The reaction N-H* + AsH3 → N-AsH2* + H2 on NH2/NH-terminated amorphous Si3N4 (4.3 NH2/nm², 4.3 NH/nm²) (1.16 nm² periodic slab model) was studied in optB88-vdW//r²SCAN+rVV10 (remark: r2SCAN+rVV10 missed its lab check on barriers; its edge-sharing tetrahedra may be unusually reactive; one patch of a glass that a learned potential made; the saddle covers only part of the step; the slab has a lower form), where its activation barrier from the adsorbed state equals 2.20 eV and its energy of the transition state with respect to the separated reactants equals 1.80 eV. Within r²SCAN+rVV10, the reaction Sr-O + H2O → Sr-OH + H-O of one molecule with one Sr-O bond in a-SrTiO3 (one Sr–O bond (2.63 Å, chosen for a low saddle-point energy), Sr under attack 7-fold coordinated by O, leaving O shared by 1 Ti and 3 Sr at 90°, 118° and 145° to the bond) (remark: barely checked against measurements; a learned potential made the glass; other bonds change too; probably about 0.2 eV too low, to judge by coupled cluster on molecules; the search is unsure in glasses with a metal; next to no barrier is left with zero-point energy; the attacked bond doesn't fully break) is found to have an E_act with respect to the molecule's most favorable state next to the bond of 0.03 eV.